Simulation summary

With r²SCAN+rVV10, we obtain for C34H22N4O8 (space group #2) an atomic volume of 9.2 Å³ per atom.
Calculations on InGaSn6 (space group #123) with r2SCAN meta-GGA yield a colour parameter L* of 95, an a* value of -1, a colour coordinate b* of -1 and a C*_ab of 1.
With r²SCAN+rVV10 shifted to the HSE06 gap, we obtain for LaSb3Te6 (space group #11) a theoretical offset of the absorption onset above the band gap of 0.22 eV, a direct optical absorption onset E_onset at 10 μm⁻¹ of 1.45 eV, a coefficient of direct absorption for 589 nm light of 40 per μm and an ideal PCE at 0.5 μm absorber thickness (direct transitions only) of 23.6 %.
With r²SCAN+rVV10, we obtain for BaP2 (space group #14) a m* of holes at 12° from the a-axis of 0.76 mₑ, a b-axis hole mass m_h,b of 1.0 mₑ and a hole effective mass at 12° from the c* axis of 1.1 mₑ.
With r2SCAN meta-GGA, we obtain for La5Ni2Ge (space group #140) an interband contribution to ε_2 at 0.5 eV of 95, an interband contribution to ε_2 at 0.75 eV of 68, an interband contribution to ε_2 at 1 eV of 48, an interband contribution to ε_2 at 1.25 eV of 30, an interband contribution to ε_2 at 1.5 eV of 21 and an interband contribution to ε_2 at 2 eV of 21.
With HSE06 hybrid DFT, we obtain for Sc2I2Cl (space group #12) a theoretical band gap E_g of 1.03 eV.
Calculations on C28H36N2O4S2 (space group P-1) with r²SCAN+rVV10 shifted to the HSE06 gap yield a zero-frequency electronic refractive index of 1.82, an optical dielectric constant of 3.31, a RI at 589 nm of 1.92, an optical birefringence (λ → ∞) of 0.400, a refractive-index anisotropy at 589 nm of 0.558 and an Abbe's number of 7.9.
With r2SCAN meta-GGA, we obtain for SrAgSn (space group #62) a 4d-projected electron count per Ag site in the occupied bands of 9.8, a barycentre of the filled part of the Ag 4d band referenced to the Fermi energy of -4.80 eV, a 5s-projected electron count per Sn site in the occupied bands of 1.7, a barycentre of the filled part of the Sn 5s band referenced to the Fermi energy of -7.14 eV, a 5p-projected electron count per Sn site in the occupied bands of 3.7 and a barycentre of the filled part of the Sn 5p band referenced to the Fermi energy of -1.70 eV.